Calculated properties

Ba2ZnF6 (space group P-3m1) | r2SCAN | static dielectric constant: 13.2
InGaAl4P2As4 (space group Cm), ε_biax = +3% in the (100) plane | PBEsol (remark: doubtful) | static dielectric constant: 13.1